Compound & Case & Functional & Remark & Binding energy offset of the hafnium 4f7/2 photoemission peak from the substrate's own peak [eV] & Hf 4f7/2 BE shift from the substrate line (initial-state part only) [eV] & Hf 4f7/2 core-level shift from the substrate line (final-state part only) [eV] \\
\hline
fluorinated (001)-oriented m-HfO₂ slab with 7.6 bridge-bonded F atoms per nm² & surface Hf atom (bonded to 4 O and 2 F, and to F of the adsorbate; 1.1 Å below the adsorbate-free surface's top heavy atom) beside intact adsorbed CF4, coverage 0.95 × 10¹⁴ cm⁻² & r²SCAN ΔSCF on r²SCAN+rVV10 geometries & its lab check passed, but had no case like this; one of several forms of this termination; the surface is metastable, as it has a lower form; less sure for a transition metal in a compound & 0.23 & -0.10 & 0.33 \\